Simulation summary

With r²SCAN+rVV10 with HSE06 band edges, we obtain for the 2D heterostructure MgCl₂/MoS₂ a CBO (MgCl₂ relative to MoS₂) of 2.42 eV.